DFT results

Formula; Space group; System; Theory; Remark; Result
Al2RhIr; P4/mmm; +1% biaxial strain in the (001) plane; r²SCAN; without LO-TO splitting; top optical phonon 424 cm-1
Sn4Cu4NiAu3; Amm2; -; SevenNet-l3i5 (machine-learned potential); without LO-TO splitting; top optical phonon 204 cm-1
Al2GaInO6; R3; -3.6% biaxial strain in the (10-10) plane; MACE-MPA-0 (machine-learned potential); -; "energy relative to the unstrained cell 30.36 meV/atom; mean in-plane stress, positive in tension -13.91 GPa"
CrMoW3N5; P3m1; +1% uniaxial strain along [0001]; LAK; -; "density of states within about 0.2 eV of the Fermi level 0.471 states/eV per atom; spin polarisation near the Fermi level 19.64 %"
ZrGe2Si3N8; C2; -; PBEsol; -; mean electron mass 0.45 m_e
rock-salt CaSe; -; +2.4% uniaxial strain along [111]; LDA; -; "energy relative to the unstrained cell 3.197 meV/atom; uniaxial stress, positive in tension 1.815 GPa"
TaNb2P3; Cm; -; PBEsol; -; volume 15.5 Å³/atom
Ge5HfN8; F-43m; -; SevenNet-0 (machine-learned potential); -; energy of formation -0.22 eV/atom
Ba2SiN2Cl2; C2/m; -; LDA; doubtful; hole mass (harmonic mean over directions) 1.642 m_e
WZrC2; P-6m2; +1.2% biaxial strain in the (0001) plane; LDA; -; "density of states within about 0.2 eV of the Fermi level 0.644 states/eV per atom; mean Fermi velocity 3.003 10⁵ m/s"
TaWS3Se; P3m1; -; r2SCAN+rVV10; -; theoretical band gap 0.00 eV
CuCaOSe; Cmcm; -; PBEsol; -; density of states within about 0.2 eV of the Fermi level 0.406 states/eV per atom
ZrGe2SiSe8; Imm2; at 4 GPa; r²SCAN; -; "lattice constant a 8.461 Å; lattice constant b 8.469 Å; lattice constant c 7.549 Å; density 5.503 g/cm³; mean distance to the nearest neighbour 2.475 Å; mean distance from the Se site to its 3 nearest neighbours 2.534 Å"
HfAl2SrO6; R32; -; rSCAN; doubtful: it includes the strain energy of another functional's geometry; energy of formation -3.36 eV/atom
GaInY2O6; P-6m2; +1% biaxial strain in the (0001) plane; PBEsol; -; "hole mass (harmonic mean over directions) 1.114 m_e; energy relative to the unstrained cell 1.649 meV/atom; mean in-plane stress, positive in tension 2.101 GPa"
BaSrNb2O6; P4/mmm; -; rSCAN; -; density of states at the Fermi level 0.252 states/eV per atom